First-principles data

cubic Au2P in Fd-3m was studied in DFT-PBEsol, where its mean density of states in a window of roughly ±0.2 eV centred on E_F equals 0.259 states/eV per atom.
rhombohedral Ge3Sn in R3m ((0001) biaxial strain, ε_∥ = +1%, ε_⊥ = 0) was studied in vdW-DF-C09, where its mean density of states in a window of roughly ±0.2 eV centred on E_F equals 0.062 states/eV per atom.
Within DFT-PBEsol, tetragonal C2NbTa in P4/mmm is found to have a mean density of states in a window of roughly ±0.2 eV centred on E_F of 0.332 states/eV per atom and an average band velocity magnitude at E_F of 8.647 10⁵ m/s.
Bi2RuFeO6 in R3 (+1% biaxial strain in the (0001) plane) was studied in vdW-DF-cx, where its mean density of states in a window of roughly ±0.2 eV centred on E_F equals 0.608 states/eV per atom, its electron spin polarization in an energy window around E_F equals 29.00 % and its largest on-site spin moment equals 3.558 μ_B.